r²SCAN+rVV10//rev-vdW-DF2 predicts that the CCCHCHCCO* fragmentation step giving CCHCHCC* + CO* on an Mo(111) slab (remark: not checked against measurements) has a ΔE of reaction with adsorbates at infinite separation of 0.60 eV.
scalar-relativistic r²SCAN predicts that the oxygen–lead neutral-atom pair in isolation (energetically lowest electronic state obtained) has a gap from the lowest to the next electron configuration found with the atoms 1 Å apart of 0.06 eV and a gap from the lowest to the next electron configuration found with the atoms 1.1 Å apart of 0.14 eV.
ωB97M-V//ωB97X-D3(BJ) gives gaseous SnMe2 (name: dimethyltin) (remark: not checked against measurements) a vertical ionization energy of 7.98 eV, an AIE of 7.66 eV, an electron affinity (vertical) of 0.63 eV, an adiabatic electron affinity Eea of 0.71 eV and a VDE of the anion of 0.73 eV.
r²SCAN ΔSCF on r²SCAN+rVV10 geometries gives a surface Ga atom (bonded to 2 O and 3 F; 1.2 Å below the surface's top heavy atom; one of 4 alike) of fluorinated β-Ga2O3(010), with 2.9 terminal F and 8.7 bridging F per nm² (remark: its lab check passed, but had no case like this; the surface is metastable, as it has a lower form) a ΔEB(Ga 2p3/2) relative to the substrate line of 1.01 eV, a ΔBE_initial(Ga 2p3/2) vs. substrate peak of 0.51 eV and a final-state contribution to the Ga 2p3/2 core-level shift relative to the substrate peak of 0.50 eV.
LAK ΔSCF on r²SCAN geometries predicts that an O atom (neighbours Ga at 1.96 Å (which has 5 O), Ga at 2.07 Å (5 O), In at 2.21 Å (5 O), In at 2.22 Å (6 O); 3.74 Å from the defect) at interstitial H (charge -1; as H on metal; nearest metals Ga at 1.7 Å, Zn at 1.8 Å, Ga at 2.9 Å, Zn at 2.9 Å and Ga at 3.2 Å) in InGaZnO4 in the amorphous phase (remark: not checked against measurements; a learned potential made the glass; usually not the lowest form at this charge; without the cell's charged background, about 0.2 eV higher per unit of positive charge) has an EB(O 1s) − ⟨EB(O 1s, defect-free film)⟩ of -0.11 eV.
RPBE//r²SCAN+rVV10 gives the reaction O-H* + O-SiH3* → (O)2SiH2* + H2 (later ligand exchange; following O-H* + SiH3(NiPr2) → O-SiH3* + HNiPr2; the grafted Si is bonded to one O of the surface) on amorphous SiO2 with 4.1 OH/nm² (1.45 nm² simulation cell) (remark: not checked against measurements; one patch of a glass that a learned potential made) a reaction energy to the separated products of -0.57 eV, a ΔE(ads. products), pre-desorption reaction energy of -0.56 eV and an energy of desorption of the gaseous product of -0.01 eV.
ωB97M-V//ωB97X-D3(BJ) gives the gas-phase dissociative electron attachment e⁻ + GaMe2Br → GaMe2 + Br⁻ (remark: not checked against measurements) a 0 K thermochemical threshold energy of 0.82 eV.
B2GP-PLYP-D3(BJ)//ωB97X-D3(BJ) gives the dissociation of AlH3(NH3) into AlH2(NH3) and H in the gas phase (remark: not checked against measurements) a BDE(0 K) of 3.67 eV.